Simulation summary

fourth transition state in the aqueous cleavage of the Si-O bond of SiF3-OPO(OH)2 (a cluster model of phosphosilicate glass) by HF, 3 further explicit waters, etchant at 1 mol/L, associative path; at this point: Si-O breaks and H transfer
functional: B3LYP-D4/C-PCM
interatomic distance r(Si-O) for the bond to the departing group: 2.947 Å
magnitude of the unstable-mode frequency: 67 1/cm

second activated complex formed when an aqueous OH⁻ ion cleaves the silicon–oxygen bond of the SiO2 model compound Si(OH)3-OSiH3, 1 further explicit water, etchant at 1 mol/L, associative path; at this point: Si-O breaks
functional: B3LYP-D4/C-PCM
interatomic distance r(Si-O) for the bond to the departing group: 2.258 Å
magnitude of the unstable-mode frequency: 187 1/cm

first intermediate in the aqueous cleavage of the Si-O bond of SiF3-OB(OH)3⁻ (a cluster model of borosilicate glass) by water (helped by H3PO4), 3 further explicit waters, etchant at 1 mol/L, associative path; at this point: adduct
functional: B3LYP-D4/C-PCM
interatomic distance r(Si-O) for the bond to the departing group: 1.616 Å

the second intermediate in the aqueous cleavage of the Si-O bond of Si(OSi(OH)3)2F-OSi(OH)3 (a cluster model of SiO2) by acid hydrolysis with H3O⁺, 3 further explicit waters, etchant at 1 mol/L, associative path; at this point: adduct
functional: B3LYP-D4/C-PCM
interatomic distance r(Si-O) for the bond to the departing group: 1.902 Å

Si(OSiH3)(OH)2-OSiH3 cluster model of SiO2 in the second intermediate state of silicon–oxygen bond scission by HF2⁻ in water, 3 further explicit waters, etchant at 1 mol/L, associative path; at this point: adduct
functional: B3LYP-D4/C-PCM
interatomic distance r(Si-O) for the bond to the departing group: 2.007 Å
length of the new Si-F bond: 1.686 Å
angle between the newly formed bond and the leaving-group bond: 177 °

intermediate in the aqueous cleavage of the Si-O bond of Si(OH)3-OSiH3 (a cluster model of SiO2) by water (helped by ethylenediamine), 3 further explicit waters, etchant at 1 mol/L, associative path; at this point: adduct
functional: B3LYP-D4/C-PCM
interatomic distance r(Si-O) for the bond to the departing group: 1.809 Å

the first transition state in the aqueous cleavage of the Si-O bond of Si(OSiH3)2(OH)-OSiH3 (a cluster model of SiO2) by NH2O⁻, 3 further explicit waters, etchant at 1 mol/L, associative path; at this point: Si-O forms and 2 H transfers
functional: B3LYP-D4/C-PCM
interatomic distance r(Si-O) for the bond to the departing group: 1.696 Å
magnitude of the unstable-mode frequency: 166 1/cm
Si···O distance for the bond being formed: 2.235 Å
∠(forming bond, bond to LG): 176 °

second intermediate in the aqueous cleavage of the Si-O bond of SiF3-OSi(OH)3 (a cluster model of SiO2) by water (helped by H3PO4), 3 further explicit waters, etchant at 1 mol/L, associative path; at this point: adduct
functional: B3LYP-D4/C-PCM
interatomic distance r(Si-O) for the bond to the departing group: 1.700 Å

first transition state in the aqueous cleavage of the Si-O bond of SiF3-OSO2OH (a cluster model of SiO2 in sulfuric acid) by water (helped by H3PO4), 3 further explicit waters, etchant at 1 mol/L, associative path; at this point: Si-O forms
functional: B3LYP-D4/C-PCM
interatomic distance r(Si-O) for the bond to the departing group: 1.630 Å
magnitude of the unstable-mode frequency: 134 1/cm
Si···O distance for the bond being formed: 2.292 Å
∠(forming bond, bond to LG): 78 °

third transition state in the aqueous cleavage of the Si-O bond of Si(OH)-O at a bridgehead of the cage Si(OSiH2O)3SiH (a cluster model of SiO2) by acid hydrolysis with H3O⁺, 3 further explicit waters, etchant at 1 mol/L, associative path; at this point: Si-O breaks and H transfer
functional: B3LYP-D4/C-PCM
interatomic distance r(Si-O) for the bond to the departing group: 1.992 Å
magnitude of the unstable-mode frequency: 469 1/cm

the first transition state in the aqueous cleavage of the Si-O bond of Si(OH)2-O in the ring Si(OH)2O(Si(OH)2O) (a cluster model of strained SiO2) by HF with H3O⁺, 3 further explicit waters, etchant at 1 mol/L, its parts already together, associative path; at this point: Si-F forms and 2 H transfers
functional: B3LYP-D4/C-PCM
interatomic distance r(Si-O) for the bond to the departing group: 1.684 Å
magnitude of the unstable-mode frequency: 138 1/cm
Si···F distance for the bond being formed: 2.324 Å
∠(forming bond, bond to LG): 83 °

third transition state in the aqueous cleavage of the Si-O bond of SiF2-O in the ring SiF2O(SiH2O)2 (a cluster model of strained SiO2) by water, 3 further explicit waters, in pure water, associative path; at this point: Si-O breaks and H transfer
functional: B3LYP-D4/C-PCM
interatomic distance r(Si-O) for the bond to the departing group: 1.937 Å
magnitude of the unstable-mode frequency: 547 1/cm